- NiCo2S2 [C2]: r²SCAN net magnetic moment μ 0.0 μB/atom
- BiPd6Te3 [C2/m]: r²SCAN K_0 112 GPa
- LiOH·H2O [Pmc21]: r²SCAN+rVV10 density ρ 1.57 g/cm³, cohesive energy 3.76 eV per atom; vs measured: LiOH(H2O) (monoclinic, C2/m): density = 1.51 g/cm³
- SrHgF4 [Pmc21]: HSE computed VBM–CBM gap 4.3 eV